| Compound | Case | Method | Remark | Result |
|---|---|---|---|---|
| non-crystalline In–Ga–Zn oxide with [In]:[Ga]:[Zn] = 10:1:1 | O atom (bonded to 4 In; 2.99 Å from the defect) at an O vacancy (charge +2; the missing O was bonded to 3 In and 1 Ga; nearest metals Ga at 2.0 Å, In at 2.3 Å, In at 2.4 Å, In at 2.9 Å and In at 3.5 Å) | LAK on r2SCAN geometries | such values missed their lab check; a learned potential made the glass; includes a lasting rearrangement of the glass; the sign means little, as η is near 1 | ¹⁷O quadrupole coupling constant (C_Q) 1.99 MHz |
| amorphous In-Zn mixed oxide with a molar In-to-Zn ratio of 1:1 | O atom (bonded to 3 In and 2 Zn; to 3 In and 1 Zn without the defect; 3.66 Å from the defect) at interstitial H (charge +1; as a hydroxyl; nearest metals Zn at 2.5 Å, Zn at 2.5 Å, Zn at 2.5 Å, In at 2.7 Å and In at 2.8 Å) | DFT-r2SCAN | such values missed their lab check; a learned potential made the glass; includes a lasting rearrangement of the glass | ¹⁷O quadrupole coupling constant (C_Q) 2.50 MHz; quadrupole asymmetry parameter η 0.62 |
| amorphous In-Ga-Zn oxide (In:Ga:Zn = 1:2:1) | O atom (bonded to 1 In, 1 Ga and 2 Zn; 3.02 Å from the defect) at interstitial H (charge +1; as a hydroxyl; nearest metals In at 2.6 Å, Zn at 2.7 Å, In at 2.8 Å, Zn at 2.9 Å and In at 3.0 Å) | HSE06 on r2SCAN geometries | such values missed their lab check; a learned potential made the glass | ¹⁷O quadrupole coupling constant (C_Q) 3.61 MHz |
| amorphous In-Zn mixed oxide with a molar In-to-Zn ratio of 5:1 | O atom (neighbours In at 2.07 Å (which has 5 O), In at 2.15 Å (6 O), In at 2.18 Å (6 O); 2.62 Å from the defect) at an O vacancy holding one H (charge -1; as H on metal; the missing O was bonded to 4 In; nearest metals In at 1.7 Å, In at 2.4 Å, In at 2.4 Å, In at 2.8 Å and Zn at 3.4 Å) | DFT-r2SCAN | such values missed their lab check; a learned potential made the glass; metals trap two of the electrons, and in HSE06 such forms are almost never as stable as charge +1 | ¹⁷O quadrupole coupling constant (C_Q) 2.07 MHz; quadrupole asymmetry parameter η 0.80 |
| amorphous In-Ga-Zn oxide (In:Ga:Zn = 3:2:1) | O atom (bonded to 3 In at 2.07 to 2.12 Å), defect-free, quenched sample 3 | HSE06 on r2SCAN geometries | such values missed their lab check; a learned potential made the glass | ¹⁷O quadrupole coupling constant (C_Q) 5.97 MHz |
| amorphous Ga-Zn mixed oxide with a molar Ga-to-Zn ratio of 5:1 | O atom (bonded to 2 Ga and 1 Zn at 1.83 to 1.95 Å) (the lower in coupling of 2 such), defect-free, melt-quenched sample 8 | DFT-r2SCAN | such values missed their lab check; a learned potential made the glass | ¹⁷O quadrupole coupling constant (C_Q) 4.54 MHz; quadrupole asymmetry parameter η 0.31 |
| amorphous In-Ga-Zn oxide (In:Ga:Zn = 2:1:2) | O atom (bonded to 2 In and 2 Zn; 2.80 Å from the defect) at an O vacancy with one H 3.5 Å away (charge -1; as H on metal; the missing O was bonded to 2 In and 1 Zn; the metals nearest to the vacant site are In at 1.6 Å, Zn at 1.7 Å, Zn at 1.8 Å, In at 3.6 Å and Zn at 4.0 Å) | LAK on r2SCAN geometries | such values missed their lab check; a learned potential made the glass; metals trap two of the electrons, and in HSE06 such forms are almost never as stable as charge +1 | ¹⁷O quadrupole coupling constant (C_Q) -1.31 MHz |
| amorphous In-Ga oxide (In:Ga = 3:1) | O atom (bonded to 4 In; 3.93 Å from the defect) at interstitial H (charge -1; as H on metal; nearest metals In at 1.7 Å, In at 2.0 Å, In at 3.0 Å, In at 3.3 Å and In at 3.4 Å) | LAK on r2SCAN geometries | such values missed their lab check; a learned potential made the glass; usually not the lowest form at this charge | ¹⁷O quadrupole coupling constant (C_Q) -2.91 MHz |
| non-crystalline In–Ga–Zn oxide with [In]:[Ga]:[Zn] = 4:1:1 | O atom (bonded to 3 In and 1 Zn; 3.73 Å from the defect) at interstitial H (charge +1; as a hydroxyl; nearest metals Ga at 2.6 Å, In at 2.6 Å, In at 2.8 Å, In at 3.0 Å and In at 3.3 Å) | LAK on r2SCAN geometries | such values missed their lab check; a learned potential made the glass; the structure isn't a minimum in HSE06; includes a lasting rearrangement of the glass | ¹⁷O quadrupole coupling constant (C_Q) -2.36 MHz |
| amorphous Ga-Zn mixed oxide with a molar Ga-to-Zn ratio of 1:5 | O atom (bonded to 2 Ga and 1 Zn at 1.81 to 1.95 Å), defect-free, melt-quenched sample 6 | HSE06 on r2SCAN geometries | such values missed their lab check; a learned potential made the glass | ¹⁷O quadrupole coupling constant (C_Q) 5.43 MHz |
| amorphous Ga-Zn mixed oxide with a molar Ga-to-Zn ratio of 2:1 | O atom (bonded to 3 Ga; 3.95 Å from the defect) at interstitial H (charge -1; as H on metal; nearest metals Ga at 1.7 Å, Zn at 1.8 Å, Ga at 2.2 Å, Zn at 3.0 Å and Ga at 3.1 Å) | LAK on r2SCAN geometries | such values missed their lab check; a learned potential made the glass; usually not the lowest form at this charge | ¹⁷O quadrupole coupling constant (C_Q) 3.57 MHz |
| amorphous Ga-Zn oxide (Ga:Zn = 1:1) | O atom (of a hydroxyl; neighbours Ga at 1.86 Å (which has 4 O), Zn at 1.97 Å (4 O); H at 0.986 Å; 0.99 Å from the defect) at interstitial H (charge +1; as a hydroxyl; nearest metals Ga at 2.4 Å, Zn at 2.4 Å, Ga at 2.7 Å, Ga at 2.7 Å and Zn at 2.9 Å) | HSE06 on r2SCAN geometries | such values missed their lab check; a learned potential made the glass; includes a lasting rearrangement of the glass | ¹⁷O quadrupole coupling constant (C_Q) 7.37 MHz; quadrupole asymmetry parameter η 0.54 |